Calculated properties

## amorphous oxide with a metal composition of In:Ga:Zn = 3:1:1, O atom (neighbours In at 2.09 Å (which has 5 O), In at 2.17 Å (5 O), In at 2.19 Å (5 O); 2.44 Å from the defect) at an O vacancy (charge +2; the missing O was bonded to 4 In; nearest metals In at 2.3 Å, In at 2.4 Å, In at 2.5 Å, In at 2.6 Å and In at 3.6 Å)
r²SCAN ΔSCF results
remark: not checked against measurements; a learned potential made the glass; without the cell's charged background, about 0.2 eV higher per unit of positive charge
O 1s core-level shift (CLS) from the mean O binding energy in the pristine film: 0.21 eV

## clean TiN(100) slab, O atom (bonded to C, and to Ti of the surface; O-C 1.17 Å, O-surface Ti 2.46 Å; one of 3 alike) of intact adsorbed Mo(CO)6, surface concentration Γ = 0.86 nm⁻²
r²SCAN ΔSCF on r²SCAN+rVV10 geometries results
remark: not checked against measurements
shift in oxygen 1s binding energy, referred to the vacuum level by adding the adsorbate-free surface's work function, from that of oxygen bonded to carbon in molybdenum hexacarbonyl vapor: -3.67 eV
initial-state part of the O 1s shift (relative to O bonded to C in gaseous hexacarbonylmolybdenum, after adding the adsorbate-free surface's work function): -1.22 eV
final-state (screening) part of the O 1s shift (relative to O bonded to C in gaseous hexacarbonylmolybdenum, after adding the adsorbate-free surface's work function): -2.45 eV

## metal-insulator-metal stack of monoclinic (010) HfO<sub>2</sub> with (001) TiN electrodes and an additional oxygen dose of 3.7 × 10¹⁴ atoms/cm², O atom (bonded to 1 Ti at 1.92 Å and 3 Hf at 2.19 to 2.43 Å; bonded to the added Ti; 4.2 Å into the monoclinic HfO2(010) from the electrode's outer plane) at Ti on Hf's site (3.2 Å into the monoclinic HfO2(010) from the electrode's outer plane) in a stack
PBEsol ΔSCF on r²SCAN geometries results
remark: atoms' shifts narrowly missed their lab check; one small model of the interface; the shift's zero is unsure by a few tenths of an eV
O 1s core-level shift relative to the mean binding energy 3 to 5.5 Å from the metal in defect-free monoclinic HfO<sub>2</sub>(010): 0.30 eV
initial-state contribution to the O 1s core-level shift relative to the average line 3 to 5.5 Å from the metal in defect-free monoclinic HfO<sub>2</sub>(010): 0.64 eV
core-hole screening contribution to the O 1s BE shift, referenced to the average over sites 3–5.5 Å from the metal in defect-free m-HfO<sub>2</sub>(010): -0.34 eV

## amorphous GaZnO_x (Ga/Zn = 1/2), O atom (neighbours Ga at 1.89 Å (which has 4 O), Ga at 1.90 Å (5 O), Zn at 2.01 Å (4 O), Zn at 2.45 Å (5 O)), quenched sample no. 1, free of defects
LAK ΔSCF on r²SCAN geometries results
remark: not checked against measurements; a learned potential made the glass
O 1s core-level shift (CLS) from the mean O binding energy in the pristine film: 0.00 eV

## SiO2 on Si(001) under 1.5% biaxial tension, O atom (bonded to 2 Si at 1.63 Å with an angle of 151°; 6.0 Å from the defect's centre; 5.0 Å into the amorphous SiO2 from the interface) at interstitial H (charge +1; 4.7 Å into the amorphous SiO2 from the interface) in a stack
PBEsol ΔSCF on HSE06 geometries results
remark: atoms' shifts narrowly missed their lab check; one small model of the interface
O 1s core-level shift (CLS) referenced to the same atom in the defect-free cell: 0.42 eV
initial-state component of the O 1s CLS vs. the same atom in the defect-free cell: 0.41 eV
final-state component of the O 1s CLS vs. the same atom in the defect-free cell: 0.01 eV

## amorphous InGaZnO4 of low density (4.75 g/cm³), O atom (neighbours Zn at 1.82 Å (which has 3 O), In at 2.10 Å (5 O), In at 2.23 Å (5 O); 3.91 Å from the defect) at an O vacancy (charge 0; the missing O was bonded to 3 In and 1 Ga; nearest metals In at 2.0 Å, Ga at 2.0 Å, In at 2.2 Å, In at 2.5 Å and Zn at 3.5 Å)
r²SCAN ΔSCF results
remark: not checked against measurements; a learned potential made the glass
O 1s core-level shift (CLS) from the mean O binding energy in the pristine film: -1.01 eV

## monoclinic hafnium oxide, pair made of H at an interstitial site and a vacancy on the Hf sublattice (H<sub>i</sub>–V<sub>Hf</sub>), charge -1, atom: O with 1 O at 1.48 Å and 2 Hf at 2.14 to 2.15 Å, 2.1 Å from the defect
PBEsol ΔSCF on r²SCAN geometries results
remark: such values missed their lab check
ΔE<sub>B</sub>(O 1s) relative to the same site in the perfect lattice: 1.88 eV
O 1s binding energy minus its site-averaged value in the defect-free lattice: 1.64 eV

## 4H-SiC (P63mc), B on C's site next to O on C's site, 4H polytype, charge -1, on the C site with 4 Si at 1.89 Å, atom: O with 2 Si at 1.67 Å, part of the defect
HSE06 ΔSCF on r²SCAN geometries results
remark: such values missed their lab check
O 1s BE shift referenced to the oxygen-on-carbon defect with charge +2: -3.26 eV

## amorphous Y<sub>2</sub>O<sub>3</sub> film on amorphous SiO<sub>2</sub>, O atom (bonded to 2 Si at 1.63 to 1.64 Å with an angle of 120°; 1.3 Å into the amorphous SiO2 from the interface) in a stack
HSE06 ΔSCF results
remark: atoms' shifts narrowly missed their lab check; one small model of the interface; includes this model's interface dipole
O 1s CLS vs. mean BE inside a-Y<sub>2</sub>O<sub>3</sub>: 3.27 eV

## amorphous GaZnO_x (Ga/Zn = 1/1), O atom (neighbours Ga at 1.85 Å (which has 4 O), Ga at 1.87 Å (4 O), Zn at 2.00 Å (3 O), Zn at 2.43 Å (4 O); 3.48 Å from the defect) at an O vacancy (charge 0; the missing O was bonded to 2 Ga and 1 Zn; nearest metals Ga at 1.4 Å, Zn at 1.8 Å, Ga at 2.1 Å, Ga at 3.3 Å and Zn at 3.3 Å)
r²SCAN ΔSCF results
remark: not checked against measurements; a learned potential made the glass
O 1s core-level shift (CLS) from the mean O binding energy in the pristine film: 0.23 eV

## bare C54-TiSi2(001), O atom (bonded to H and C, and to Ti of the surface) of intact adsorbed iPrOH, coverage 0.64 per nm²
PBEsol ΔSCF on r²SCAN+rVV10 geometries results
remark: not checked against measurements; the thin slab distorts; the surface is metastable, as it has a lower form
core-level O 1s binding-energy shift (relative to O bonded to H and C in gaseous iPrOH, after adding the adsorbate-free surface's work function): -0.68 eV

## amorphous Al<sub>2</sub>O<sub>3</sub> film on amorphous InGaZn<sub>4</sub>O<sub>7</sub>, O atom (bonded to 1 Al at 1.78 Å, 1 Ga at 1.84 Å and 1 Zn at 2.03 Å; 3.4 Å from the defect's centre; 1.2 Å into the amorphous InGaZn4O7 from the interface) at an O vacancy with added NH (charge 0; at the interface) in a stack
PBEsol ΔSCF on HSE06 geometries results
remark: atoms' shifts narrowly missed their lab check; one small model of the interface; includes a wider rearrangement of the stack; atoms move off their sites
O 1s core-level shift (CLS) referenced to the same atom in the defect-free cell: -1.22 eV
initial-state component of the O 1s CLS vs. the same atom in the defect-free cell: -1.39 eV
final-state component of the O 1s CLS vs. the same atom in the defect-free cell: 0.17 eV